{"compound": "SrTiO3 in the cubic Pm-3m structure with 3.7% of the Ti atoms replaced by Mo (6.2×10²⁰ cm⁻³)", "system": "periodic array of neutral dopants, at the undoped r2SCAN lattice, site symmetry 4/mmm, no spin-orbit coupling", "method": "LAK on r2SCAN geometries", "remark": "not checked against measurements; another form is close in energy, and other methods may prefer it", "calculated band centre of the majority-spin Mo d impurity band in the band gap above the VBM [eV]": 2.02, "calculated bottom of the majority-spin molybdenum d band inside the band gap above the valence-band edge [eV]": 1.92, "calculated top of the majority-spin Mo d level in the gap above the valence band edge [eV]": 2.08, "filling of the majority-spin Mo d level in the gap [%]": 100, "percentage of the majority-spin Mo d level in the gap residing on Mo [%]": 58}